Simulation summary

Formula	Space group	System	Theory	Magnetic moment [μB/atom]
K2FeNb5O15	Cmmm	-	r²SCAN	0.2
K4CuCrS4	I222	+1% biaxial strain in the (001) plane	LDA	0.3